Simulation summary

Calculations on Sc₃Ag [No. 71] with DFT-r2SCAN yield a mean Bader basin volume (Sc) of 16.2 Å³ and a mean Bader basin volume (Ag) of 34.4 Å³.